First-principles data

At the DFT-HSE06 level, a defect pair of Sr at the Zr position and Ge at the Zr position (Sr_Zr–Ge_Zr) in monoclinic ZrO2 (charge -1, spin 1/2, about C1 symmetry, nucleus: O with 1 O at 2.12 Å and 3 Zr at 2.13 to 2.16 Å, with the most spin) (remark: this charge is never the stable one) shows an oxygen-17 hyperfine interaction tensor eigenvalue closest to zero of 9.61 MHz, a ¹⁷O principal hyperfine coupling constant (middle by magnitude) of 9.92 MHz, a ¹⁷O principal hyperfine coupling constant (largest in magnitude) of -236 MHz and a core-polarisation term of the isotropic ¹⁷O HFCC of 70.5 MHz.
At the DFT-HSE06 level, Ca on Al's site next to Ge on Al's site in α-Al2O3 (space group R-3c) (charge +2, spin 1, about C1 symmetry, nucleus: O with 3 Al at 1.86 to 1.93 Å and 1 Ca at 2.14 Å, 2.14 Å from the atom with the most spin) shows an oxygen-17 hyperfine interaction tensor eigenvalue closest to zero of 0.06 MHz, a ¹⁷O principal hyperfine coupling constant (middle by magnitude) of 0.28 MHz, a ¹⁷O principal hyperfine coupling constant (largest in magnitude) of -98.4 MHz and a core-polarisation term of the isotropic ¹⁷O HFCC of 27.3 MHz.